* Ir (Fm-3m), step along [1-10] on the (110) surface, unreconstructed, one layer high, from the vicinal (3 3 -1) surface with terraces 5.8 Å wide: DFT-PBEsol (remark: the same calculation in r2SCAN+rVV10 missed its lab check; not converged with the slab's thickness or the k-mesh; the unreconstructed terrace may be unstable against steps) step formation energy per period -97 meV, step formation energy per length -35.7 meV/Å